DFT results

gas-phase reaction Si(CH3)3(N(C(CH3)(NCH(CH3)2))(CH(CH3)2)) → Si(CH3)3(N(C(CH3)(N))(CH(CH3)2)) + CH3CHCH3 by a collision-limit estimate on PBE0-D3(BJ) with Lindemann falloff (remark: not checked against measurements) -> log10 of an upper bound on the rate constant in s⁻¹ (300 °C, in 100 Pa of N2) -6.4
gas-phase reaction ZrI4 → ZrI3 + I by a collision-limit estimate on CCSD(T)//PBE0-D3(BJ) with Lindemann falloff (remark: not checked against measurements) -> log10 of an upper bound on the rate constant in s⁻¹ (300 °C, in 100 Pa of N2) -13.6